Computed values

CH2CH2CH2CH2CH2CH2 ring adsorbed on Ru(0001) | optB88-vdW//rev-vdW-DF2 (remark: the same calculation in rev-vdW-DF2 missed its lab check) | E_ads (negative if bound) -0.79 eV | E_form using CH4 gas and H2 gas as references 3.03 eV
HBr/Mo(321) adsorption system | RPBE//rev-vdW-DF2 (remark: the same calculation in rev-vdW-DF2 missed its lab check) | E_ads (negative if bound) -0.11 eV
SiBr2 adsorbed on Si-terminated ZrSi2(021) (axes c < a < b) | RPBE//rev-vdW-DF2 (remark: the same calculation in rev-vdW-DF2 missed its lab check; some starts fell apart, so it may be short-lived) | E_ads (negative if bound) -1.65 eV | formation energy taking HBr(g), SiH4(g) and H2(g) as reference states -1.79 eV
MoO2Cl2 adsorbed on bare bixbyite Y2O3(111), coverage 0.52 per nm², intact | ωB97M-V//r2SCAN+rVV10 (remark: not checked against measurements; partly dissociated, with a bond stretched by over 18%; at best metastable, as a reacted form is lower in r2SCAN+rVV10) | adsorption energy E_ads (negative = exothermic) -3.38 eV
NEt3 adsorbed on Si0.5Ge0.5(100)-(2×1), with one H on each dimer atom, coverage 0.82 per nm², intact | r2SCAN+rVV10 (remark: not checked against measurements; one random arrangement of the alloy) | adsorption energy E_ads (negative = exothermic) -0.41 eV
SiH3(NiPr2) on AlN(0001) with the top Al atoms 75% NH2- and 25% NH3-covered, adsorbed without dissociation, 1.00/nm² | ωB97M-V//r2SCAN+rVV10 (remark: not checked against measurements; the slab has an unscreened polarization field) | adsorption energy E_ads (negative = exothermic) -0.62 eV
Si2H6 adsorbed on Rh(111) precovered with 4.0 Cl per nm², 1.01 nm² cell | RPBE//rev-vdW-DF2 (remark: the same calculation in rev-vdW-DF2 missed its lab check on clean surfaces; it may split as it lands) | E_ads (negative if bound) 0.27 eV
CF2 on 4H-polytype SiC(0001) whose top Si atoms each carry one OH, adsorbed without dissociation, 1.02/nm² | ωB97M-V//r2SCAN+rVV10 (remark: not checked against measurements; an idealized termination; at best metastable, as a reacted form is lower in r2SCAN+rVV10) | adsorption energy E_ads (negative = exothermic) -0.24 eV
MoO2Cl2 on θ = 0.25 ML O (fcc hollows, 2×2) on Ir(111), adsorbed without dissociation, 0.98/nm² | rev-vdW-DF2 (remark: not checked against measurements; a bond of the surface opens) | adsorption energy E_ads (negative = exothermic) -2.28 eV
RuO4/anatase-TiO2(101), clean surface, adsorbed without dissociation, 0.86/nm² | rev-vdW-DF2//r2SCAN+rVV10 (remark: not checked against measurements) | adsorption energy E_ads (negative = exothermic) -0.62 eV
HfCp2Cl2 adsorbed on amorphous Al2O3 with 7.2 OH per nm², adsorbed without dissociation, 0.90/nm² | r2SCAN+rVV10 (remark: not checked against measurements; one small patch, and a learned potential made the glass; the surface is metastable, as it has a lower form) | adsorption energy E_ads (negative = exothermic) -1.40 eV
chd adsorbed on Al-terminated RuAl(100) precovered with 9.3 Al per nm², 1.07 nm² cell, chd: 1,3-cyclohexadiene | r2SCAN+rVV10//rev-vdW-DF2 (remark: the same calculation in rev-vdW-DF2 missed its lab check on clean surfaces) | E_ads (negative if bound) -1.70 eV | adsorption energy relative to that on the clean surface (positive = destabilized) -0.01 eV